Computed values

- RhIn3 [P42/mnm, no. 136], r2SCAN-relaxed structure: r2SCAN + SOC + Boltzmann transport with a constant mean free path (remark: the same calculation in r2SCAN missed its lab check; a component's sign depends on the scattering that is assumed) ordinary Hall effect (OHE) coefficient in a weak a-axis magnetic field at 295 K (negative for electrons) 4.66 ×10⁻¹⁰ m³/C, ordinary weak-field Hall coefficient at 295 K with the field along the c axis (negative for electron-like carriers) -19.3 ×10⁻¹⁰ m³/C, orientation-averaged normal Hall coefficient at 295 K (low field, negative for n-type conduction) -3.35 ×10⁻¹⁰ m³/C
- splitting of the germanium model compound Ge(GeH3)2F-GeH3 at the Ge-Ge bond by the OH⁻ anion in water, 3 further explicit waters, etchant at 1 mol/L: ωB97M-V/SMD//B3LYP-D4 (remark: this method missed its lab check) Gibbs free energy of the reactant complex relative to the separated reactants at 25 °C 24.6 kJ mol⁻¹, G(product complex) − G(separated reactants) at 25 °C 11.4 kJ mol⁻¹
- a-Si3N4 with 4.3 NH2/nm² and 4.3 NH/nm², reaction N-H* + AlMe3 → N-AlMe2* + CH4 (AlMe3 = trimethylaluminium), 1.16 nm² periodic slab model: r2SCAN+rVV10 (remark: one patch of a glass that a learned potential made; the slab has a lower form) Bader charge of the reacting Al atom at the transition state 2.43 e, Bader charge of the reacting C atom at the transition state -0.61 e
- product complex (PC) for the ligand exchange Ga(CH3)3(g) + Al(CH3)2Cl(g) → Ga(CH3)2Cl(g) + Al(CH3)3(g), singlet state: ωB97M-V//ωB97X-D3(BJ) (remark: not checked against measurements) relative enthalpy at 298 K (vs. separated reactants) -69.4 kJ mol⁻¹
- amorphous Al2O3 film surface with an areal OH density of 7.2/nm², reaction [C2H5O]* + Mo(NtBu)2(NMe2)2 → NMe2* + [C2H5O]Mo(NtBu)2(NMe2) (Mo(NtBu)2(NMe2)2 = bis(tert-butylimido)bis(dimethylamido)molybdenum) at a full inhibitor layer of ethanol (bound by EtOH + OH* → C2H5O* + H2O; 5.4 per nm²), 1.11 nm² slab cell, gas phase at 10 Pa: transition-state theory on r2SCAN+rVV10 (remark: not checked against measurements; from a constrained structure, not a true saddle; in the adsorbed product the ligand only bridges to the surface; one patch of a glass that a learned potential made; the constraint may raise the top; the products lie above the transition state; the slab has a lower form; with estimated vibrations) log10(k_rev/s⁻¹) at 250 °C 9.0
- Al3Sc [Pm-3m, no. 221], antisite mixing between the sublattices, LRO parameter 0.90, ordered = 1, random = 0, no phonons, orientation-averaged: LDA + Kubo-Greenwood on PBEsol geometries (remark: not checked against measurements) residual electrical resistivity 48.0 micro-ohm cm
- amorphous SiO2 film surface with an areal OH density of 4.1/nm², reaction [CHO2]* + MoO2Cl2 → Cl* + [CHO2]MoO2Cl at a full inhibitor layer of HCOOH (bound by HCOOH + OH* → CHO2* + H2O; 4.1 per nm²), less one molecule per cell,, 1.45 nm² slab cell, gas phase at 10 Pa: transition-state theory on ωB97M-V//r2SCAN+rVV10 (remark: not checked against measurements; one patch of a glass that a learned potential made; the slab has a lower form; with estimated vibrations) log₁₀ of the net reaction rate per surface site (s⁻¹) at 250 °C, side reactions ignored -6.9, log₁₀ of the net reaction rate per surface site (s⁻¹) at 400 °C, side reactions ignored -5.5, log₁₀ of the net reaction rate per surface site (s⁻¹) at 550 °C, side reactions ignored -4.7
- bare m-ZrO2(-111) surface, Si atom (in C3H10NSi; bonded to N and 3 C) of reacted SiMe3(NHSiMe3) (split into C3H9Si (on O) and C3H10NSi (on Zr)), at a coverage of 0.75/nm²: PBEsol ΔSCF on r2SCAN+rVV10 geometries (remark: not checked against measurements; other products may be lower) core-level Si 2p3/2 binding-energy shift (relative to Si bonded to N and 3 C in gaseous SiMe3(NHSiMe3)) -0.65 eV
- the aqueous reaction B(NH2)2(NHB(OH)2) + H2O → B(NH2)3 + B(OH)3, undissociated molecules at 1 mol/L in pure water, no explicit solvent: LC-ωPBE-D3(BJ)/SMD//B3LYP-D4 (remark: checked against only a few measurements) ΔG of reaction (25 °C) -36.9 kJ mol⁻¹
- a free-standing (010) film of 6 cation layers cut from monoclinic (P21/c) Hf0.5Zr0.5O2, Hf and Zr in alternate planes, with 3 H2O taken up on each face per 27 Å² cell: r2SCAN+rVV10 (remark: not checked against measurements; some molecules are loosely bound and turn easily; sensitive to the arrangement of H) effective coordination number (ECN) in cation layer 1, counting from the face with higher E_vac 6.8, effective coordination number (ECN) in cation layer 2, counting from the face with higher E_vac 6.8, effective coordination number (ECN) in cation layer 3, counting from the face with higher E_vac 6.8, effective coordination number (ECN) in cation layer 4, counting from the face with higher E_vac 6.8, effective coordination number (ECN) in cation layer 5, counting from the face with higher E_vac 6.8, effective coordination number (ECN) in cation layer 6, counting from the face with higher E_vac 6.8
- YAG (Y3Al5O12), interstitial As atom: r2SCAN meta-GGA (remark: the guest may have taken a host atom's site; this charge state isn't settled) net atomic charge of As from Bader analysis, defect charge state -3 -1.98 e
- single ruthenium adatom on Cu(100) whose surface layer is a quarter Pt: DFT (PBEsol) (remark: the same calculation in r2SCAN+rVV10 missed its lab check on metal adatoms; the adatom is metastable, as it's lower once it enters or rearranges the surface; the added element's arrangement is assumed) adatom binding energy relative to the free atom (negative = bound) -4.671 eV
- CaPd2Ge2 [I4/mmm, no. 139], r2SCAN-relaxed structure: r2SCAN + SOC ρλ along the a axis at constant λ 11.0 ×10⁻¹⁶ Ω m², (ρ₀λ)_c, constant mean free path 11.8 ×10⁻¹⁶ Ω m², resistivity × mean free path (constant MFP, based on direction-averaged conductivity) 11.2 ×10⁻¹⁶ Ω m²
- Zn/Hf co-substituted wurtzite AlN with cation-site fractions of 12.5% Zn and 12.5% Hf, cell relaxed to zero stress, single Al36Zn6Hf6N48 SQS, lowest-energy polarization inversion path found with no imposed uniformity, 48 f.u.: DFT (PBEsol) (remark: not checked against measurements) switching barrier E_b 67.9 meV per formula unit
- the gas-phase reaction NHCHCHNH → NHCHCNH + H: r2SCAN-D4//PBE0-D3(BJ) (remark: not checked against measurements) molar reaction enthalpy at 298 K 362.9 kJ mol⁻¹
- Si dangling bond (backed by two Si and one Ge) with added Cl near the interface of HfO2/SiO2 on Si0.75Ge0.25(001) strained to Si, 0.5 Å into the Si0.75Ge0.25 from interface 1, its upper (001) face against SiO2: r2SCAN meta-GGA (remark: one site in one model; the site was built around H, so may be tight; a lower structure may be missing; not checked against measurements) Cl binding energy at fixed charge state q = 0 (free-atom reference, positive = bound) 4.15 eV, Cl BE w.r.t. isolated atom (Fermi level at Si0.75Ge0.25 VB maximum, positive = bound) 4.15 eV, BE w.r.t. free Cl atom (positive = bound, midgap E_F in Si0.75Ge0.25) 4.15 eV, energy cost of removing the bound Cl as a free atom with E_F at the conduction band edge of Si0.75Ge0.25 3.93 eV
- gaseous Zn(SiMe3)2, name: bis(trimethylsilyl)zinc: binary-encounter-Bethe (BEB) theory on Hartree-Fock orbitals with an ωB97M-V threshold (remark: not checked against measurements) total electron-impact ionization cross section Q_ion(8 eV) 0.183 Å², total electron-impact ionization cross section Q_ion(10 eV) 0.880 Å², total electron-impact ionization cross section Q_ion(12 eV) 1.93 Å², total electron-impact ionization cross section Q_ion(15 eV) 4.53 Å², total electron-impact ionization cross section Q_ion(20 eV) 11.1 Å², total electron-impact ionization cross section Q_ion(30 eV) 20.0 Å²
- H_i in a melt-quenched a-InGaZnO4 model, dT/dt = -3 K/ps during the quench, N = 168 atoms, sample 1: HSE06 hybrid DFT (remark: a learned potential made the glass; the activation energy is too high, to judge by measurements; corrected for the glass's own relaxation) long-range migration enthalpy E_m from the ground-state site, q = +1 1.48 eV
- polar orthorhombic (Pca21) Hf0.5Zr0.5O2 with La on 6.25% of the cation sites and P on 6.25% of the cation sites, stress-free, one quasi-random Hf14Zr14La2P2O64 cell, single domain, axis 1 the long one and 3 along the polarization as counted from fluorite: r2SCAN meta-GGA (remark: not checked against measurements; the polar phase is strongly distorted; a more distorted form of the stress-free polar phase is lower) piezoelectric stress coefficient e31 1.01 C m⁻², piezoelectric stress coefficient e32 -3.33 C m⁻², piezoelectric stress coefficient e15 0.20 C m⁻², piezoelectric stress coefficient e24 0.27 C m⁻²
- interstitial H near the interfaces of Hf0.5Zr0.5O2 over SiO2 on Si(001), 2.0 Å into the amorphous Hf0.5Zr0.5O2 from interface 3, the second interface of SiO2 with Hf0.5Zr0.5O2, bonded to 1 O at charge +1, bonded to 1 Hf + 1 Zr at charge -1: TASK (remark: one site in one model; its depth differs with its charge; the same calculation in HSE06 missed its lab check) E(+1/-1) − E_V, with E_V of Si 0.04 eV
- TiCl4 on 1 ML H-capped 4H-SiC(000-1) (one H atop each top C), undissociated, 1.02 molecules/nm²: rev-vdW-DF2//r2SCAN+rVV10 (remark: not checked against measurements; the gap nearly closes, so it's sensitive to the cell and method) electronic adsorption energy ΔE_ads, exothermic negative -0.39 eV
- adsorbed CH3CCHCCH3 on Al/Ir-terminated IrAl(110): optB88-vdW//rev-vdW-DF2 (remark: the same calculation in rev-vdW-DF2 missed its lab check) ΔE_form (ref. CH4(g) and H2(g)) 3.85 eV
- clean tungsten (110) surface, reaction [C2H6N]* + HfCp(OMe)3 → OMe* + [C2H6N]Hf(C5H5)(OMe)2 (HfCp(OMe)3 = (cyclopentadienyl)trimethoxohafnium) at a full inhibitor layer of bis(dimethylamino)dimethylsilane (bound by SiMe2(NMe2)2 → SiC4H12N* + C2H6N*; 1.3 per nm²), 1.48 nm² periodic slab model: optB88-vdW//r2SCAN+rVV10 (remark: not checked against measurements) ΔE_rxn (separated reactants → separated products) 0.25 eV
- hexagonal NiSb: RPBE (remark: not checked against measurements) ballistic-limit conductance per cross-sectional area, current crossing the (0001) plane 0.795 ×10¹⁵ S/m², ballistic-limit conductance per cross-sectional area, current crossing the (10-10) plane 0.785 ×10¹⁵ S/m², ballistic-limit conductance per cross-sectional area, current crossing the (11-20) plane 0.794 ×10¹⁵ S/m², ballistic-limit conductance per cross-sectional area, current crossing the (10-11) plane 0.766 ×10¹⁵ S/m², orientation-averaged ballistic conductance per unit area 0.771 ×10¹⁵ S/m²